Formula  Case  Functional  Remark  Result
gaseous HfCl2(OH)2  name: dichlorodihydroxohafnium  ωB97M-V without VV10//ωB97X-D3(BJ)  -  permanent dipole moment (PDM) 3.77 D
gaseous MoClI3  -  ωB97X-D3(BJ)  -  electric dipole magnitude 0.52 D
gaseous SiH2(CH3)2  -  PBE0-D3(BJ)  -  static dipole moment 0.80 D; E_HOMO -8.81 eV; theoretical H-L gap 8.65 eV; zero-point energy (ZPE) 236.2 kJ/mol; standard absolute entropy, 298 K 297 J/(mol K)
gaseous W(C2H5)Cl4  -  ωB97X-D3(BJ)  -  electric dipole magnitude 2.34 D
gaseous ZnMe(NEt2)  -  PBE0-D3(BJ)  -  dipole moment of the molecule, μ 0.09 D; E_HOMO -5.55 eV; theoretical H-L gap 5.29 eV; zero-point energy (ZPE) 454.8 kJ/mol; S⦵(298 K) 425 J/(mol K); harmonic IR peak position of the most intense band 2941 cm⁻¹
free pair of neutral palladium and platinum atoms  lowest electronic state found, positive if the Pt end is positive  scalar-relativistic r²SCAN  -  dipole moment with the atoms 1.5 Å apart 0.05 D; dipole moment with the atoms 1.6 Å apart -0.32 D; dipole moment with the atoms 1.8 Å apart -1.23 D; dipole moment with the atoms 2 Å apart -1.70 D; dipole moment with the atoms 2.2 Å apart -1.83 D
gaseous LaCl2(NMe2)  name: dichloro(dimethylamido)lanthanum  ωB97M-V without VV10//ωB97X-D3(BJ)  -  permanent dipole moment (PDM) 3.32 D
gaseous triaz  name: the neutral radical of the 1,3-diisopropyltriazenido ligand  ωB97M-V without VV10//ωB97X-D3(BJ)  -  permanent dipole moment (PDM) 1.83 D
gaseous La(OMe)3  -  PBE0-D3(BJ)  -  dipole moment of the molecule, μ 2.42 D; E_HOMO -7.01 eV; theoretical H-L gap 5.83 eV; zero-point energy (ZPE) 318.5 kJ/mol; S⦵(298 K) 495 J/(mol K); harmonic IR peak position of the most intense band 1156 cm⁻¹
gaseous TaF  name: tantalum monofluoride  ωB97M-V without VV10//ωB97X-D3(BJ)  -  permanent dipole moment (PDM) 1.43 D
free pair of neutral silicon and krypton atoms  lowest electronic state found, positive if the Kr end is positive  scalar-relativistic r²SCAN  -  dipole moment with the atoms 1.8 Å apart 4.39 D; dipole moment with the atoms 2 Å apart 3.90 D; dipole moment with the atoms 2.2 Å apart 3.30 D; dipole moment with the atoms 2.4 Å apart 2.69 D; dipole moment with the atoms 2.6 Å apart 2.12 D; dipole moment with the atoms 2.8 Å apart 1.61 D
gaseous [AlCl2(OMe)]2  -  PBE0-D3(BJ)  -  dipole moment of the molecule, μ 0.00 D; E_HOMO -9.00 eV; theoretical H-L gap 8.25 eV; zero-point energy (ZPE) 248.1 kJ/mol; S⦵(298 K) 514 J/(mol K); harmonic IR peak position of the most intense band 670 cm⁻¹
an isolated pair of neutral Ar and K atoms  lowest electronic state found, positive if the K end is positive  scalar-relativistic r²SCAN  -  dipole moment with the atoms 2.8 Å apart -2.14 D; dipole moment with the atoms 3 Å apart -2.00 D; dipole moment with the atoms 3.25 Å apart -1.73 D; dipole moment with the atoms 3.5 Å apart -1.45 D
free pair of neutral sodium and tantalum atoms  lowest electronic state found, positive if the Ta end is positive  scalar-relativistic r²SCAN  -  dipole moment with the atoms 1.2 Å apart -1.60 D; dipole moment with the atoms 1.3 Å apart -1.44 D; dipole moment with the atoms 1.4 Å apart -1.39 D; dipole moment with the atoms 1.5 Å apart -1.46 D; dipole moment with the atoms 1.6 Å apart -1.64 D; dipole moment with the atoms 1.8 Å apart -2.22 D
gaseous BH2(iPr)  -  PBE0-D3(BJ)  -  dipole moment of the molecule, μ 0.67 D; E_HOMO -8.34 eV; theoretical H-L gap 7.10 eV; zero-point energy (ZPE) 296.4 kJ/mol; S⦵(298 K) 308 J/(mol K); harmonic IR peak position of the most intense band 2638 cm⁻¹
free pair of neutral manganese and hafnium atoms  lowest electronic state found, positive if the Hf end is positive  scalar-relativistic r²SCAN  -  dipole moment with the atoms 0.7 Å apart 4.42 D; dipole moment with the atoms 0.8 Å apart 0.75 D; dipole moment with the atoms 0.9 Å apart 0.36 D; dipole moment with the atoms 1 Å apart 0.54 D; dipole moment with the atoms 1.1 Å apart 0.63 D; dipole moment with the atoms 1.2 Å apart 0.50 D
gaseous GeOI  name: iodooxogermanium  ωB97M-V without VV10//ωB97X-D3(BJ)  -  permanent dipole moment (PDM) 2.97 D
gaseous Rh(SiH2Cl)Cl2(PF3)2  -  ωB97X-D3(BJ)  a species has a lower, rearranged form  electric dipole magnitude 3.76 D
gaseous Si12H12O18 (SMILES O1[SiH]2O[SiH]3O[SiH]4O[SiH]1O[SiH]1O[SiH](O2)O[SiH]2O[SiH]5O[SiH](O[SiH](O2)O3)O[SiH](O[SiH](O5)O1)O4)  from the crystal with space group Pbca, 8 formula units per primitive cell  rev-vdW-DF2  -  magnitude of the molecular dipole 0.11 D; d_avg(Si–O) 1.633 Å
gaseous SiCl(CH2CH3)(CH3)2  -  ωB97X-D3(BJ)  -  electric dipole magnitude 2.28 D
free pair of neutral neon and krypton atoms  lowest electronic state found, positive if the Kr end is positive  scalar-relativistic r²SCAN  -  dipole moment with the atoms 0.45 Å apart 2.75 D; dipole moment with the atoms 0.5 Å apart 3.01 D; dipole moment with the atoms 0.6 Å apart 2.86 D; dipole moment with the atoms 0.7 Å apart 1.87 D; dipole moment with the atoms 0.8 Å apart 0.83 D; dipole moment with the atoms 0.9 Å apart 0.12 D
gaseous Ga(C11H24N3)3 (C11H24N3 has SMILES CCN(CC)C(=NC(C)C)[N-]C(C)C)  from the crystal with space group C2/c, 2 formula units per primitive cell, hypothetical packing copied from the In analogue  rev-vdW-DF2  -  magnitude of the molecular dipole 0.04 D; d_avg(Ga–N) 2.114 Å
gaseous SnMeCl  name: chloro(methyl)tin  ωB97M-V without VV10//ωB97X-D3(BJ)  -  permanent dipole moment (PDM) 2.90 D
gaseous Hf(OiPr)  name: isopropoxohafnium  ωB97M-V without VV10//ωB97X-D3(BJ)  -  permanent dipole moment (PDM) 1.26 D